Simulation summary

Calculations on titanium tin nitride (Ti3SnN) (Cmcm, #63) with r2SCAN (remark: metallic, and in good metals electrons carry most of the heat) yield an electronic heat conductivity λe at room temperature by the Wiedemann–Franz–Lorenz law of 14 W/mK, a Pugh ratio (K/G) of 2.10, a longitudinal wave speed cL of 6.26 km/s, a shear wave velocity of 3.38 km/s, a Debye-averaged speed of sound of 3.77 km/s, a Debye temperature (ΘD) of 456 K and a κ_min of 1.2 W/mK.